Computed values

r2SCAN+rVV10 gives InAlBr6 [R3] a shear modulus of 10 GPa and a Young's modulus of 26 GPa. r2SCAN+rVV10 gives Bi2Hf [Pnnm] a shear modulus of 43 GPa and a Young's modulus of 110 GPa. r2SCAN gives GaB6 [R-3m] a shear modulus of 83 GPa and a Young's modulus of 211 GPa. r2SCAN predicts that GaPtLu2 [Fm-3m] has a shear modulus of 34 GPa and a Young's modulus of 92 GPa. r2SCAN+rVV10 predicts that LiCsTe [P4/nmm] has a shear modulus of 9 GPa and a Young's modulus of 24 GPa. r2SCAN gives Ga2Zr2SrO [Pmmn] a shear modulus of 70 GPa and a Young's modulus of 172 GPa. r2SCAN predicts that PaSbO4 [Pna2_1] has a shear modulus of 36 GPa and a Young's modulus of 82 GPa. r2SCAN predicts that W2ScAuN4 [R-3m] has a shear modulus of 124 GPa and a Young's modulus of 323 GPa. r2SCAN predicts that Rh2SmSi2 [I4/mmm] has a shear modulus of 96 GPa and a Young's modulus of 239 GPa. r2SCAN gives Ni4YCa [R-3m] a shear modulus of 41 GPa and a Young's modulus of 109 GPa. r2SCAN predicts that Ag3O [P-31m] has a shear modulus of 31 GPa and a Young's modulus of 86 GPa. PBEsol gives Sn5In12Te12 [I-43m] a shear modulus of 15 GPa and a Young's modulus of 37 GPa. r2SCAN+U gives Al6Co2MgO12 [I4_1/amd] a shear modulus of 102 GPa and a Young's modulus of 264 GPa. r2SCAN+rVV10 predicts that AgBi2O6P [P2_1] has a shear modulus of 21 GPa and a Young's modulus of 58 GPa. r2SCAN gives Nb7Ba2O8Cl2 [I4/mmm] a shear modulus of 67 GPa and a Young's modulus of 167 GPa. r2SCAN predicts that alpha-NaAlO2 [R-3m] has a shear modulus of 107 GPa and a Young's modulus of 260 GPa.